Computed values

Within r2SCAN+D3(BJ), V_O (q = 0) (site 4 of 8) in lithium niobium oxide LiNb3O8 (space group P1) (supercell of 36 atoms) is found to have a cell spin magnetic moment of 2 μ_B and a highest spin moment of any atom of 0.338 μ_B. Co2Sn3 intermetallic (space group P63/mmc) was studied in MACE-MPA-0 (machine-learned potential), where its volume equals 18.8 Å³/atom. Within HISS, V_Sc (q = 0) (site 1 of 4) in scandium aluminum nitride Sc4Al3N7 (space group Cm) (supercell of 42 atoms) (remark: doubtful: the moment doesn't fit the electron count, so bands are partly filled on this k-mesh) is found to have a calculated largest E_g near the Fermi energy of 1.371 eV, a calculated occupied-unoccupied gap of 0.000 eV, a cell spin magnetic moment of 1.5 μ_B and a highest spin moment of any atom of 0.575 μ_B. The (010) surface plane of ScRh6Ga5 intermetallic (space group Cmmm) (film thickness 6.4 Å) was studied in MS0 (remark: doubtful: it includes the strain energy of another functional's geometry), where its surface formation energy equals 1.72 J/m2. Within HSE06, Pb4CdS3Se2(11-20) (space group R3m) (film thickness 6.2 Å) (remark: doubtful: the cell's symmetry or starting geometry may have kept it from a lower structure) is found to have a calculated minimum direct band gap of 1.391 eV. Within r2SCAN, Si_Sb (3-fold site) in stibnite Sb2S3 (on 1 of 16 sublattice sites) is found to have a cell spin magnetic moment of 1 μ_B and a highest spin moment of any atom of 0.262 μ_B. The (110) surface plane of CsNa2Bi intermetallic (space group Fm-3m) (film thickness 5.7 Å) was studied in PBEsol (remark: doubtful: the cells may differ in a second way, such as a distortion that only some of them made, so their differences needn't come from the stated change), where its surface formation energy equals 0.15 J/m2. Within TM, V_Zn (q = 0) in TiNi6Zn intermetallic (space group P4/mmm) (supercell of 32 atoms) is found to have a density of electronic states g(E) within roughly 0.4 eV on either side of the Fermi level of 0.815 states/eV per atom, a spin polarization ratio near the Fermi energy of -39.01 %, a cell spin magnetic moment of 6.338 μ_B and a highest spin moment of any atom of 0.366 μ_B. The (110) surface of Cd2OTe (space group I-42d) (4.1 Å film) was studied in N12-SX, where its calculated minimum direct band gap equals 2.882 eV. Ca3Pt3Cu (space group Cmcm) was studied in GAM, where its density of electronic states g(E) within roughly 0.4 eV on either side of the Fermi level equals 0.401 states/eV per atom. A sheet of SnPt3S2Se6 (space group Pm) (2-layer-thick film) was studied in rVV10 (remark: doubtful), where its ionization energy equals 5.70 eV. Within HSE06, the (10-11) surface plane of radium calcium antimonide RaCa2Sb2 (space group P-3m1) (film thickness 11.9 Å) is found to have an average nearest-neighbor distance of 3.236 Å, a z_max − z_min of the slab's atomic positions of 9.957 Å and a minimum interatomic distance of 3.096 Å. Bi_Mn in thortveitite-type Mn2P2O7 (space group C2/m) (on 1 of 8 sublattice sites) was studied in mBEEF (remark: not the ground state), where its cell spin magnetic moment equals 36 μ_B and its highest spin moment of any atom equals 4.631 μ_B. Ge_Si (6-fold site) in titanium cobalt silicide TiCoSi4 (space group R-3m) (on 1 of 16 sublattice sites) was studied in optPBE-vdW (remark: doubtful: it includes the strain energy of another functional's geometry), where its substitutional energy equals 0.53 eV. Within PBEsol, Ge_In (site 5 of 5) in In5SnSb3Te (space group P1) (on 1 of 15 sublattice sites) is found to have a calculated occupied-unoccupied gap of 0.000 eV. CdZn3S3Se(010) (space group Cm) (film thickness 5.9 Å) was studied in HSE06, where its calculated energy band gap equals 3.39 eV.